thermal ALD of MoSi₂ on the Si-terminated (112) face of MoSi₂ in its tetragonal structure (MoF₆ pulse, then SiH₄ pulse, then H₂ pulse), doses: 10 Pa for 2 s then 100 Pa for 10 s then 100 Pa for 10 s, with 5 s purges
functional: a mean-field microkinetic model on optB88-vdW//rev-vdW-DF2 (worse than guessing on published processes)
remark: this model missed its lab check; some by-products' volatility is assumed; saturation is unsure, as dense layers rebuild the surface; no growth of MoSi2; that may be false, as this functional puts deposition too far uphill; not yet steady
net areal density of Mo atoms added per cycle at 100 °C: 0.00 atoms/nm²
net areal density of Si atoms added per cycle at 100 °C: -0.011 atoms/nm²

thermal ALD of Mo on Mo(110) from Mo(PhMe)2, then chd, doses: 10 Pa for 2 s then 100 Pa for 10 s, with 5 s purges, chd: 1,3-cyclohexadiene
functional: a mean-field microkinetic model on r²SCAN+rVV10//rev-vdW-DF2 (worse than guessing on published processes)
remark: this model missed its lab check; the model has no sink for the precursor's carbon, so any that stays limits growth; no growth of Mo, with solid C favoured; that may be false, as this functional puts deposition too far uphill
net areal density of Mo atoms added per cycle at 100 °C: 0.00 atoms/nm²
net areal density of Mo atoms added per cycle at 200 °C: 0.00 atoms/nm²
net areal density of Mo atoms added per cycle at 300 °C: 0.00 atoms/nm²
net areal density of Mo atoms added per cycle at 400 °C: 0.00 atoms/nm²

Mo₃Si film grown by thermal ALD from sequential MoO₂Cl₂ and Si₃H₈ exposures, in that order, on Si-terminated Mo₃Si(110), doses: 10 Pa for 2 s then 100 Pa for 10 s, with 5 s purges
functional: a mean-field microkinetic model on RPBE//rev-vdW-DF2 (worse than guessing on published processes)
remark: this model missed its lab check; some by-products' volatility is assumed; saturation is unsure, as dense layers rebuild the surface; no growth of Mo3Si, with solid SiO2 favoured; that may be false, as this functional puts deposition too far uphill
net areal density of Mo atoms added per cycle at 100 °C: 0.00 atoms/nm²
net areal density of Si atoms added per cycle at 100 °C: 0.00 atoms/nm²
net areal density of Mo atoms added per cycle at 200 °C: 0.00 atoms/nm²
net areal density of Si atoms added per cycle at 200 °C: 0.00 atoms/nm²
net areal density of Mo atoms added per cycle at 300 °C: 0.00 atoms/nm²
net areal density of Si atoms added per cycle at 300 °C: 0.00 atoms/nm²